Calculations on WAlO4 in Cmmm, No. 65 with mBEEF yield an average DOS within approximately ±0.2 eV of the Fermi level of 0.171 states/eV per atom.
Calculations on In5AsSb4 in R3m with PBEsol+D3(BJ) yield an average DOS within approximately ±0.2 eV of the Fermi level of 0.052 states/eV per atom.
Calculations on PtAuGa in P63/mmc, No. 194 (keeping the PtNiGa lattice) with DFT-r2SCAN yield an average DOS within approximately ±0.2 eV of the Fermi level of 0.291 states/eV per atom.
With DFT-r2SCAN, we obtain for ScRuPtSn in I-4m2, No. 119 an average DOS within approximately ±0.2 eV of the Fermi level of 0.251 states/eV per atom, a mean Fermi velocity ⟨v_F⟩ of 7.778 10⁵ m/s, an unscreened plasma energy averaged over polarisation directions of 4.968 eV, an in-plane Drude plasma frequency of 2.340 eV, an unscreened plasma frequency along c of 7.942 eV and a mean ρ_0 × λ over crystal directions of 16.07 10⁻¹⁶ Ω m².
Calculations on CuIrNi2Al4 in Pmm2, No. 25 with MS-B86bl (remark: doubtful: the k-mesh, or the interpolation on it, may be too coarse) yield an average DOS within approximately ±0.2 eV of the Fermi level of 0.285 states/eV per atom.
Calculations on LaZr3N4 in Cmmm, No. 65 with DFT-r2SCAN yield an average DOS within approximately ±0.2 eV of the Fermi level of 0.288 states/eV per atom.
Calculations on Ti4ZnC2S in P-6m2, No. 187 with DFT-PBEsol yield an average DOS within approximately ±0.2 eV of the Fermi level of 0.523 states/eV per atom, a Voigt–Reuss–Hill shear modulus of 93.52 GPa, an E_Hill of 233.2 GPa, a C11 of 324.6 GPa, a C12 of 80.85 GPa and a C13 of 76.49 GPa.
With rev-vdW-DF2, we obtain for Co2Sn3Pb in Fmm2, No. 42 (under 6 GPa pressure) an average DOS within approximately ±0.2 eV of the Fermi level of 0.514 states/eV per atom.